Computed values

r2SCAN predicts that an O atom (bonded to 2 In and 1 Ga; 2.68 Å from the defect) at an O vacancy holding one H (charge +1; as H on metal; the missing O was bonded to 1 In and 2 Ga; nearest metals Ga at 1.7 Å, Ga at 2.1 Å, In at 2.5 Å, Ga at 3.0 Å and Zn at 3.6 Å) in amorphous In-Ga-Zn oxide (In:Ga:Zn = 3:2:1) (remark: not checked against measurements; a learned potential made the glass; without the cell's charged background, about 0.2 eV higher per unit of positive charge; with the core hole its sign may differ) has an initial-state O 1s binding-energy shift (relative to its element's mean in the defect-free film) of -0.21 eV and an initial-state O 1s binding-energy shift (relative to the same atom without the defect) of -0.06 eV.

r2SCAN predicts that an O atom (bonded to 2 In and 2 Zn; 2.77 Å from the defect) at interstitial H (charge +1; as a hydroxyl; nearest metals In at 2.5 Å, In at 2.6 Å, In at 2.7 Å, Ga at 2.7 Å and Zn at 3.0 Å) in amorphous In-Ga-Zn oxide (In:Ga:Zn = 5:1:6) (remark: not checked against measurements; a learned potential made the glass; without the cell's charged background, about 0.2 eV higher per unit of positive charge; with the core hole its sign may differ) has an initial-state O 1s binding-energy shift (relative to its element's mean in the defect-free film) of 0.04 eV and an initial-state O 1s binding-energy shift (relative to the same atom without the defect) of 0.00 eV.

r2SCAN gives an O atom (bonded to 1 In and 2 Ga; 3.03 Å from the defect) at an O vacancy (charge 0; the missing O was bonded to 1 In, 2 Ga and 1 Zn; nearest metals Ga at 1.5 Å, Zn at 1.8 Å, In at 2.3 Å, Ga at 2.8 Å and Zn at 3.1 Å) in amorphous In-Ga-Zn oxide (In:Ga:Zn = 1:4:1) (remark: not checked against measurements; a learned potential made the glass; with the core hole its sign may differ) an initial-state O 1s binding-energy shift (relative to its element's mean in the defect-free film) of -0.47 eV and an initial-state O 1s binding-energy shift (relative to the same atom without the defect) of -0.05 eV.

r2SCAN gives an O atom (bonded to 3 In and 1 Zn; 3.52 Å from the defect) at an O vacancy with one H 2.6 Å away (charge -1; as H on metal; the missing O was bonded to 3 In; the metals nearest to the vacant site are In at 1.9 Å, In at 2.2 Å, In at 2.3 Å, In at 2.9 Å and Zn at 3.2 Å) in a-InGaZnO (In:Ga:Zn = 10:1:1) (remark: not checked against measurements; a learned potential made the glass; it may ionize in a larger cell; metals trap two of the electrons, and in HSE06 such forms are almost never as stable as charge +1; without the cell's charged background, about 0.2 eV higher per unit of positive charge; with the core hole its sign may differ) an initial-state O 1s binding-energy shift (relative to its element's mean in the defect-free film) of 0.04 eV and an initial-state O 1s binding-energy shift (relative to the same atom without the defect) of -0.28 eV.